Simulation summary

r2SCAN-L predicts that a Ni-for-Co substitution (Ni_Co) in tetragonal Ru₃CoAl₄ in P4/mmm (site fraction 1/4) has a density of states within about 0.4 eV of the Fermi energy of 0.679 states/eV per atom. HSE12s gives a neutral Mg vacancy (V_Mg) (site 3 of 4) in tetragonal Mg₇CuO₈ in P4/mmm (32-atom supercell) (remark: doubtful: a missing or small moment may come from starting with too little spin, or none) a density of states within about 0.4 eV of the Fermi energy of 0.002 states/eV per atom. PBEsol gives rhombohedral TiAu₃Zn₃ (0001) in R-3 (t_film = 12.0 Å) a surface energy σ of 1.43 J m⁻². Experiment gives BiFeO3 (R3c) an ordered moment of 3.8 μB (for Fe, approximate). LDA gives rhombohedral BFO in R3c a highest spin magnetic moment among all atomic sites of 3.487 μ_B. LDA gives trigonal MgScSe₂ in P-3m1 a density of states within about 0.4 eV of the Fermi energy of 0.386 states/eV per atom. vdW-DF-C09 predicts that a Ga-for-Al substitution (Ga_Al) (next to 2 Al and 6 Au) in monoclinic La₂Au₇Al₃ in P2/m (site fraction 1/6) (remark: doubtful: it includes the strain energy of another functional's geometry) has a substitutional energy of 0.27 eV. BEEF-vdW predicts that AuAg2SiSe4 in I-42m has a density of states within about 0.2 eV of the Fermi energy of 0.670 states/eV per atom. PBEsol predicts that monoclinic InSn₃Bi (010) in P2₁/m (t_film = 6.0 Å) has a surface energy σ of 0.46 J m⁻². PBEsol predicts that monoclinic Pd₂Au₃CuSn₆ (110) in C2/m (t_film = 12.3 Å) has a surface energy σ of 0.95 J m⁻². PET-MAD-S 1.6 (machine-learned potential) predicts that tetragonal ordered Cd₀.₆Zn₀.₄Te in I-4m2 has a frequency of the lowest Γ-point optical mode (negative values denote imaginary frequencies) of 31.00 cm-1. r2SCAN gives a neutral Si vacancy (8-fold site) in BaPd6Si4 in P-6m2 (33-atom cell) a density of states within about 0.4 eV of the Fermi energy of 0.381 states/eV per atom. LDA gives a P-for-Se substitution (P_Se) in orthorhombic Zn₃SSeTe in Imm2 (site fraction 1/5) (remark: doubtful: it includes the strain energy of another functional's geometry) a substitutional energy of 1.57 eV. HISS predicts that the (10-10) surface of MgCN2 in R-3m (7.5 Å film) has a calculated minimum vertical band gap of 1.288 eV. PBEsol predicts that the (100) surface of Si2CGe in Fmm2 (5.2 Å film) has an EA of 4.82 eV. HISS predicts that FeCo11Ni3Cu3 in Cm (close pair) (remark: doubtful: the run may have ended in a false, metastable or unconverged electronic or spin state) has a density of states within about 0.4 eV of the Fermi energy of 0.223 states/eV per atom, a spin polarisation in the vicinity of the Fermi level of -8.91 %, a net spin magnetization integrated over the cell of 53.58 μ_B and a highest spin magnetic moment among all atomic sites of 3.298 μ_B. r2SCAN predicts that tetragonal Hf₂TaRu (110) in P4/mmm (t_film = 11.3 Å) has a surface energy σ of 2.18 J m⁻². r2SCAN+SOC predicts that rhombohedral La₂AsBi in R-3m has a density of states within about 0.2 eV of the Fermi energy of 0.142 states/eV per atom. HLE17 predicts that rhombohedral BaPdAg₂ (11-20) in R-3m (t_film = 4.6 Å) has an E_vac − EF of 2.79 eV. r2SCAN predicts that orthorhombic Cd₄Hg₂SeSTe₄ in C222 has a directionally averaged hole effective mass (harmonic mean) of 0.108 m₀, a VRH shear modulus G of 14.64 GPa, a VRH Young's modulus of 39.61 GPa, a Cd₂HgSTe₂–Cd₂HgSeTe₂ mixing energy (I-4m2 endmembers as reference) of -0.231 meV atom⁻¹, a Hill-averaged Poisson ratio of 0.353 and an isotropic aggregate VP of 3.204 km s⁻¹. rev-vdW-DF2 predicts that a P-for-C substitution (P_C) (site 4 of 4) in rhombohedral Ta₄V₃C₇ in R-3m (14.3% P substitution) has a density of states within about 0.4 eV of the Fermi energy of 0.502 states/eV per atom. HISS gives chalcopyrite lithium aluminum ditelluride (110) (t_film = 11.2 Å) a calculated Eg of 3.14 eV. PET-OMAD-S (machine-learned potential) gives orthorhombic Zr₂TiN in Immm (remark: without LO-TO splitting) a top zone-centre optical mode of 649 cm-1. HSE06 predicts that monoclinic Ru₅Rh (010) in Cm (t_film = 8.1 Å) has an E_vac − EF of 4.35 eV. r2SCAN gives the (100) surface of TaNb2W2Mo in Cmmm (9.6 Å film) an E_vac − EF of 3.83 eV. r2SCAN+D3(BJ) predicts that Ga substituting for Nb in AlB2-type NbB2 in P6/mmm (12.5% Ga) has a density of states within about 0.4 eV of the Fermi energy of 0.342 states/eV per atom. PBEsol gives an Au-for-Co substitution (Au_Co) in tetragonal HfCo₂Al₅ in I4/mmm (site fraction 1/8) a substitutional energy of 0.73 eV. r2SCAN predicts that ScTiPd2 in P4/mmm has a lattice parameter a of 3.177 angstrom and a unit-cell edge length c of 6.689 angstrom. r2SCAN gives rhombohedral AuBi₂Te (11-20) in R-3m (t_film = 6.3 Å) a density of states within about 0.2 eV of the Fermi energy of 0.464 states/eV per atom. PET-MAD-S 1.6 (machine-learned potential) predicts that a neutral N interstitial (Nᵢ) in monoclinic Zr₄NbCN₄ in Cm (30-atom supercell, referenced to the pure elements) has an E_form of 2.06 eV. r2SCAN gives a Sb-for-Sn substitution (Sb_Sn) (7-fold site) in cubic Co₃Sn₇ in Im-3m (site fraction 1/28) a density of states within about 0.4 eV of the Fermi energy of 0.448 states/eV per atom. PBEsol predicts that the (101) surface of CaWO4 in I41/a (9.5 Å film) has a VBM depth below vacuum of 6.14 eV. OFR2 predicts that a Sn-for-In substitution (Sn_In) in cubic ZrNi₄In in F-43m (25% Sn substitution) has a density of states within about 0.4 eV of the Fermi energy of 0.855 states/eV per atom.